{"formula": "low-cristobalite SiO2(101) (NH2 coverage: 4.9 nm⁻²)", "case": "band of the Si-N stretch of NH2 bonded to Si (one mode per cell) at the reacting site after the step N-H* + Hf(NEtMe)4 → N-Hf(NEtMe)3* + HNEtMe, cell area 1.6 nm²", "xc": "r2SCAN+rVV10", "remark": "such values missed their lab check in r2SCAN+rVV10; one of several forms of this termination; the product may have lower forms", "harmonic vibrational wavenumber ν̃ [cm⁻¹]": 928, "harmonic wavenumber with deuterium substituted for hydrogen [cm⁻¹]": 878}